First-principles data

According to HSE06 on r2SCAN geometries, a Ga atom (bonded to 4 O at 1.82 to 1.86 Å) (the highest in coupling of 3 such) in amorphous Ga-Zn-O with Ga:Zn = 5:1 (quenched structure 1, no defects) (remark: such values missed their lab check; a learned potential made the glass) has a quadrupole coupling C_Q of ⁷¹Ga of 10.4 MHz. According to HSE06 on r2SCAN geometries, a Ga atom (bonded to 5 O at 1.87 to 2.11 Å) in amorphous In-Ga-Zn oxide (In:Ga:Zn = 3:1:2) (defect-free, quenched sample 1) (remark: such values missed their lab check; a learned potential made the glass) has a quadrupole coupling C_Q of ⁷¹Ga of -15.3 MHz. According to r2SCAN with semicore states, a Ga atom (bonded to 4 O at 1.82 to 1.94 Å) in amorphous InGaZnO4 (cooled at 270 K/ps) (defect-free, quenched sample 7) (remark: such values missed their lab check; a learned potential made the glass) has a quadrupole coupling C_Q of ⁷¹Ga of 19.9 MHz. At the r²SCAN level, a Ga atom (bonded to 4 O; 3.33 Å from the defect) at interstitial H (charge +1; as a hydroxyl; nearest metals Zn at 2.5 Å, In at 2.6 Å, In at 2.9 Å, In at 3.1 Å and Ga at 3.2 Å) in a-In–Ga–Zn–O with cation ratio In:Ga:Zn = 4:2:3 (remark: such values missed their lab check; a learned potential made the glass) shows a quadrupole coupling C_Q of ⁷¹Ga of 17.0 MHz and a field-gradient asymmetry η of 0.79. At the LAK on r2SCAN geometries level, a Ga atom (bonded to 4 O; 2.91 Å from the defect) at an O vacancy holding two H (charge 0; as two H on metals; the missing O was bonded to 3 In and 1 Zn; nearest metals In at 2.1 Å, Zn at 2.3 Å, In at 2.5 Å, In at 2.6 Å and Zn at 3.4 Å) in a-In–Ga–Zn–O with cation ratio In:Ga:Zn = 1:1:2 (remark: such values missed their lab check; a learned potential made the glass; includes a lasting rearrangement of the glass) shows a quadrupole coupling C_Q of ⁷¹Ga of 15.0 MHz. At the r²SCAN level, a Ga atom (bonded to 4 O at 1.86 to 1.90 Å) (the higher in coupling of 2 such) in a-In–Ga–Zn–O with cation ratio In:Ga:Zn = 1:4:1 (quenched structure 1, no defects) (remark: such values missed their lab check; a learned potential made the glass) shows a quadrupole coupling C_Q of ⁷¹Ga of 21.6 MHz and a field-gradient asymmetry η of 0.53. According to HSE06 on r2SCAN geometries, a Ga atom (bonded to 5 O; 3.79 Å from the defect) at an O vacancy (charge 0; the missing O was bonded to 1 In, 2 Ga and 1 Zn; nearest metals In at 1.4 Å, Ga at 1.8 Å, Zn at 2.5 Å, Ga at 2.5 Å and Ga at 3.5 Å) in a-In–Ga–Zn–O with cation ratio In:Ga:Zn = 1:2:1 (remark: such values missed their lab check; a learned potential made the glass) has a quadrupole coupling C_Q of ⁷¹Ga of -10.3 MHz. According to HSE06 on r2SCAN geometries, a Ga atom (bonded to 4 O; 3.79 Å from the defect) at interstitial H (charge -1; as H on metal; nearest metals In at 1.8 Å, In at 2.0 Å, Ga at 2.8 Å, In at 3.0 Å and In at 3.6 Å) in amorphous In-Ga-O with In:Ga = 1:2 (remark: such values missed their lab check; a learned potential made the glass; usually not the lowest form at this charge; includes a lasting rearrangement of the glass) has a quadrupole coupling C_Q of ⁷¹Ga of 19.8 MHz. According to LAK on r2SCAN geometries, a Ga atom (bonded to 4 O; 3.37 Å from the defect) at interstitial H (charge -1; as a hydroxyl; nearest metals Ga at 2.4 Å, Zn at 2.7 Å, Ga at 2.9 Å, In at 3.1 Å and In at 3.2 Å) in a-In–Ga–Zn–O with cation ratio In:Ga:Zn = 1:3:2 (remark: such values missed their lab check; a learned potential made the glass; metals trap two of the electrons, and in HSE06 such forms are almost never as stable as charge +1; includes a lasting rearrangement of the glass) has a quadrupole coupling C_Q of ⁷¹Ga of 12.1 MHz. At the HSE06 on r2SCAN geometries level, a Ga atom (bonded to 4 O; 3.88 Å from the defect) at an O vacancy (charge 0; the missing O was bonded to 1 Ga and 3 Zn; nearest metals Zn at 1.5 Å, Ga at 1.7 Å, Zn at 2.0 Å, Zn at 3.1 Å and Zn at 3.2 Å) in amorphous Ga-Zn-O with Ga:Zn = 1:2 (remark: such values missed their lab check; a learned potential made the glass) shows a quadrupole coupling C_Q of ⁷¹Ga of 17.9 MHz. According to r²SCAN, a Ga atom (bonded to 4 O and 1 H; to 4 O without the defect; 2.05 Å from the defect) at interstitial H (charge -1; as H on metal; nearest metals In at 1.8 Å, Ga at 2.1 Å, In at 2.3 Å, Ga at 3.3 Å and In at 3.4 Å) in amorphous In-Ga-O with In:Ga = 1:1 (remark: such values missed their lab check; a learned potential made the glass; usually not the lowest form at this charge) has a quadrupole coupling C_Q of ⁷¹Ga of -21.2 MHz and a field-gradient asymmetry η of 0.46. At the HSE06 on r2SCAN geometries level, a Ga atom (with a share of the trapped electrons; neighbours O at 1.88, 1.89 and 1.90 Å; nearest metal Ga at 2.42 Å; 3.06 Å from the defect) at an O vacancy holding one H (charge -1; as H on metal; the missing O was bonded to 3 Ga; nearest metals Ga at 1.8 Å, Ga at 2.4 Å, Ga at 2.5 Å, Ga at 2.6 Å and Zn at 3.0 Å) in amorphous Ga-Zn oxide (Ga:Zn = 2:1) (remark: such values missed their lab check; a learned potential made the glass; metals trap two of the electrons, and in HSE06 such forms are almost never as stable as charge +1) shows a quadrupole coupling C_Q of ⁷¹Ga of -12.2 MHz and a field-gradient asymmetry η of 0.52. According to HSE06 on r2SCAN geometries, a Ga atom (bonded to 5 O at 1.90 to 1.97 Å) (the higher in coupling of 2 such) in Ga2O3 (amorphous) (quenched structure 2, no defects) (remark: such values missed their lab check; a learned potential made the glass) has a quadrupole coupling C_Q of ⁷¹Ga of 17.7 MHz. At the LAK on r2SCAN geometries level, a Ga atom (bonded to 4 O; to 5 O without the defect; 3.86 Å from the defect) at interstitial H (charge +1; as a hydroxyl; nearest metals Zn at 2.4 Å, Zn at 2.4 Å, In at 2.7 Å, In at 2.8 Å and In at 2.8 Å) in a-In–Ga–Zn–O with cation ratio In:Ga:Zn = 2:1:3 (remark: such values missed their lab check; a learned potential made the glass) shows a quadrupole coupling C_Q of ⁷¹Ga of -10.8 MHz. According to HSE06 on r2SCAN geometries, a Ga atom (bonded to 4 O; 2.35 Å from the defect) at interstitial H (charge -1; as a hydroxyl; nearest metals Ga at 2.4 Å, In at 2.4 Å, Zn at 2.6 Å, In at 2.8 Å and In at 3.1 Å) in amorphous In-Ga-Zn oxide (In:Ga:Zn = 10:1:1) (remark: such values missed their lab check; a learned potential made the glass; metals trap two of the electrons, and in HSE06 such forms are almost never as stable as charge +1; includes a lasting rearrangement of the glass) has a quadrupole coupling C_Q of ⁷¹Ga of 19.7 MHz. At the LAK on r2SCAN geometries level, a Ga atom (bonded to 4 O; 3.81 Å from the defect) at an O vacancy (charge +2; the missing O was bonded to 1 Ga and 3 Zn; nearest metals Zn at 2.1 Å, Zn at 2.2 Å, Zn at 2.3 Å, Ga at 2.4 Å and Zn at 3.5 Å) in amorphous Ga-Zn oxide (Ga:Zn = 1:5) (remark: such values missed their lab check; a learned potential made the glass; includes a lasting rearrangement of the glass) shows a quadrupole coupling C_Q of ⁷¹Ga of 16.3 MHz.